First-principles data

Task: estimate the r2SCAN meta-GGA result for Ir$_{6}$Cu$_{3}$MgZn$_{2}$ (Cmm2, orthorhombic).
Answer: theoretical energy band gap 0.00 eV

Q: What does HSE06 hybrid DFT give for NaAlO$_{2}$ (I-42d, tetragonal)?
A: The lowest ω$_{opt}$(Γ) (< 0 if imaginary) is 143.3 1/cm.

Q: What does HSE06+BSE give for zinc-blende BP (F-43m, cubic) ([001] axis strained by -2.4%, remaining dimensions unchanged)?
A: The refractive index at 589 nm including excitonic effects is 3.216.
In experiments on unstrained BP (F-43m), the refractive index is 3.34 (at 458 nm, 298 K, Brewster angle).

Task: estimate the HSE06+D3(BJ) result for Cu$_{2}$VS$_{4}$ (P-42m, tetragonal) ((001) biaxial strain, ε = +1.6%) (remark: without LO-TO splitting).
Answer: top zone-centre optical mode 478 1/cm